First-principles data

Ti2W (I4/mmm), (110) slab, d_slab = 13.5 Å | v2-sregTM | density of states N(E) averaged over approximately EF ± 0.2 eV 1.546 states/eV per atom
SrPd2Ge2 (I4/mmm) | r2SCAN+rVV10 | density of states N(E) averaged over approximately EF ± 0.2 eV 0.522 states/eV per atom